Simulation summary

post-perovskite calcium iridate / MS2 / μ$_{spin}$(Ir) 0.41 μ_B